Simulation summary

H-saturated Si(100)-2×1 (two H per dimer, one on each Si), band of the Si-H stretch of SiH bonded to three Si (8 modes per cell), 1.2 nm² cell
functional: r2SCAN+rVV10
ν̃_harm of the band's lowest-wavenumber component: 2152 1/cm
highest harmonic frequency in the band: 2167 1/cm
harmonic IR band position for out-of-plane polarization: 2167 1/cm
harmonic vibrational wavenumber for polarisation in the surface plane: 2154 1/cm

α-cristobalite SiO2(101) with 4.9 OCH3 per nm², band of the symmetric C-H stretch of CH3 bonded to O (8 modes per cell), 1.6 nm² cell
functional: r2SCAN+rVV10
remark: such values missed their lab check in r2SCAN+rVV10
ν̃_harm of the band's lowest-wavenumber component: 2995 1/cm
highest harmonic frequency in the band: 3005 1/cm